Computed values

DFT-r2SCAN gives In on Si's site next to a vacancy of Si in diamond cubic Si (Fd-3m) (net spin 1 μB at charge 0 and 2 μB at charge -1) (remark: it has rearranged away from the named sites; the spin is unsure; such energies were too low in their lab check) a vertical optical emission energy, conduction band to defect, charge 0 before capture of 0.28 eV, a vertical photoionisation energy for electron release from charge state -1 of 0.32 eV, a vertical emission energy for radiative capture of a hole by the defect in charge state -1 of 0.45 eV and a vertical optical ionization energy, hole to the valence band, initial charge state 0 of 0.49 eV.